At the HSE06 level, a two-dimensional structure of C (in-plane strain: +0.5%, biaxial) shows a calculated band gap of 0.00 eV.

At the rSCAN level, MnFePd6 (P4/mmm, #123) (+1.5% equibiaxial strain in (001)) shows a calculated band gap of 0.00 eV.

At the r2SCAN+rVV10 level, Cu2TiP2Cl2 (Fmm2, #42) shows a calculated band gap of 0.26 eV.

According to optB88-vdW, Heusler MgNi2In (Fm-3m) (+1.5% biaxial strain in the (001) plane) has a calculated band gap of 0.00 eV.

At the PBEsol level, WTiO4 (Cmmm, #65) (-0.75% equibiaxial strain in (001)) shows a calculated band gap of 0.00 eV.

According to revPBE, Ta2MoCo9 (R3m, #160) (-0.8% equibiaxial strain in (0001)) has a calculated band gap of 0.00 eV.

According to revPBE, CoNiGe2 (P2_1, #4) (fixed CoPdGe2 cell) has a calculated band gap of 0.00 eV.

Experiment gives unstrained SiO2 (phase not stated) a band gap of 9.0 eV (indirect). According to HSE06@PBE, orthorhombic tridymite (SiO2) (C2221) (-2.4% uniaxial strain along [100]) has a calculated band gap of 7.40 eV.